Calculated properties

Compound; Space group; System; Theory; Remark; Result
hafnium zirconium oxide HfZrO4; Pc; Ga atom occupying a Hf lattice site, overall spin moment 2 μB when the defect charge is +1, 1 μB when it is 0, metastable arrangement when it is 0; hybrid DFT (HSE06); "the same atoms are lower as another defect; the host itself traps this carrier about as well"; "transition level above valence band (+1/0) 0.67 eV; transition level below conduction band (+1/0) 4.95 eV"
(0001) face of β-Si3N4 bearing 6.0 NH2 and 6.0 NH per 100 Å²; -; reaction N-H* + SiH3(NiPr2) → N-SiH2(NiPr2)* + H2 (first ligand exchange), cell area 1.50 nm²; HSE06-D3(BJ)//r2SCAN+rVV10; "r2SCAN+rVV10 missed its lab check on barriers; a higher saddle may lie on the way"; "activation barrier (from the adsorbed state) 1.42 eV; transition-state energy (relative to the separated reactants) 0.80 eV; reverse barrier (from the adsorbed products) 1.89 eV; overall barrier (largest rise from any state to a later one, desorption included) 1.42 eV"